Ga1 Nb8 (space group #69) was studied in r²SCAN, where its ΔH_f equals -0.06 eV per atom.
Within r²SCAN, Ca1 Ir2 Ta2 (space group #139) is found to have a ΔH_f of -0.61 eV per atom.
As4 Cd2 Pb1 (space group #62) was studied in r²SCAN, where its ΔH_f equals -0.09 eV per atom.
Within r²SCAN, Zr16Ge16H (space group Pmm2) (no spin) is found to have a ΔH_f of -0.81 eV per atom.
Within r²SCAN, SmRh2Pt (space group R-3m) is found to have a ΔH_f of -0.76 eV per atom.
Tb5Au2Bi (space group I4/mcm) was studied in r²SCAN, where its ΔH_f equals -0.82 eV per atom.
Within r²SCAN, B2 Lu1 Os1 (space group #62) is found to have a ΔH_f of -0.69 eV per atom.
Within r²SCAN+rVV10, Ba1 Bi2 Ga1 (space group #139) is found to have a ΔH_f of -0.56 eV per atom.
Fe14CoAl (space group Cmmm) was studied in r²SCAN, where its ΔH_f equals -0.07 eV per atom.
LiCu6Al3 (space group P21/m) was studied in r²SCAN, where its ΔH_f equals -0.19 eV per atom.
Within r²SCAN+rVV10, La1 Sc3 Se6 (space group #11) is found to have a ΔH_f of -2.05 eV per atom.
orthorhombic Sc2Mo3O12 was studied in HSE06, where its ΔH_f equals -2.54 eV per atom.